Simulation summary

Sn on Si's site next to a vacancy of O in alpha-quartz SiO2 in P3221 (charge -1, spin 1/2, about C1 symmetry, nucleus: Sn with 3 O at 2.02 to 2.04 Å, part of the defect and with the most spin) was studied in PBEsol on HSE06 geometries, where its ∫(ρ↑ − ρ↓) dV over the atom's Voronoi cell equals 0.330 electrons. Within DD-PBE0 on HSE06 geometries, the Y<sub>i</sub> defect in c-Si (charge +1, spin 1, about C3v symmetry, nucleus: Si with 4 Si at 2.33 to 2.50 Å and 1 Y at 2.87 Å, 2.87 Å from the atom with the most spin, mean of 3 alike) (remark: the ground state is unsure) is found to have a ∫(ρ↑ − ρ↓) dV over the atom's Voronoi cell of 0.107 electrons. Within DD-PBE0 on HSE06 geometries, the C<sub>O</sub> defect in HfO<sub>2</sub> in Pca2<sub>1</sub> (charge +3, spin 1/2, on the O site with 4 Hf at a mean 2.18 Å, about C1 symmetry, nucleus: Hf with 7 O at 2.02 to 2.28 Å, 3.21 Å from the atom with the most spin) (remark: the electron may be partly the host's own) is found to have a ∫(ρ↑ − ρ↓) dV over the atom's Voronoi cell of 0.011 electrons. The Fe<sub>Si</sub> defect in 4H-CSi (4H polytype, charge -2, spin 2, on the hexagonal site of Si, about Cs symmetry, nucleus: Si with 4 C at 1.81 to 1.91 Å, 3.08 Å from the atom with the most spin) was studied in HSE06 (remark: sensitive to the k-mesh), where its ∫(ρ↑ − ρ↓) dV over the atom's Voronoi cell equals 0.014 electrons, its site-projected net spin of s character (PAW sphere) equals 0.002 electrons, its p-orbital spin population in the atom's PAW sphere equals 0.004 electrons and its d contribution to the site's PAW-sphere spin magnetisation equals 0.002 electrons. Within PBEsol on HSE06 geometries, C on N's site next to P on Si's site in beta-Si3N4 in P63/m (charge +1, spin 1/2, on the N site with 3 Si at a mean 1.73 Å, about Cs symmetry, nucleus: Si with 3 N at 1.72 to 1.73 Å and 1 C at 1.84 Å, 1.84 Å from the atom with the most spin, mean of 2 alike) is found to have a ∫(ρ↑ − ρ↓) dV over the atom's Voronoi cell of 0.011 electrons.